DFT results

DFT (r2SCAN) gives TlCr3V2S8 (space group Cm, no. 8) an electron band mass of 18.00 mₑ.
DFT (r2SCAN) predicts that K2Cu2TiS4 (space group P42/mcm, no. 132) has an electron band mass of 1.20 mₑ.
r²SCAN+U predicts that Ag2NiPdF6 (space group P-1, no. 2) has an electron band mass of 10.00 mₑ.
DFT (r2SCAN) predicts that NaTl3Zn2F8 (space group P-3m1, no. 164) has an electron band mass of 0.64 mₑ.
r²SCAN+U gives alpha-Ni2P2O7 (space group P21/c, no. 14) an electron band mass of 48.00 mₑ.
r²SCAN+rVV10 gives Y7CoI12 (space group R-3) an electron band mass of 2.80 mₑ.
r²SCAN+U predicts that BaMnSnF6 (space group P3, no. 143) has an electron band mass of 0.89 mₑ.
r²SCAN+rVV10 predicts that C16H38N4O4 (space group P-1, no. 2) has an electron band mass of 2.90 mₑ.
r²SCAN+rVV10 gives RbPbAs (space group P63mc, no. 186) an electron band mass of 0.30 mₑ.
r²SCAN+rVV10 gives C10H18O6 (space group P21/c, no. 14) an electron band mass of 1.30 mₑ.
r²SCAN+rVV10 predicts that AuI (space group Cmme) has an electron band mass of 0.45 mₑ.
r²SCAN+rVV10 predicts that Sr3SnS4 (space group Pmm2) has an electron band mass of 0.31 mₑ.
r²SCAN+rVV10 predicts that Tl2Au2ThTe4 (space group C2/m, no. 12) has an electron band mass of 0.51 mₑ.
DFT (r2SCAN) gives Ag2Ga2TeS3 (space group C2, no. 5) an electron band mass of 0.17 mₑ.
r²SCAN+rVV10 gives C16H24CoN2O14S2 (space group P-1, no. 2) an electron band mass of 5.50 mₑ.
DFT (r2SCAN) predicts that SrAgCdF6 (space group C2, no. 5) has an electron band mass of 18.00 mₑ.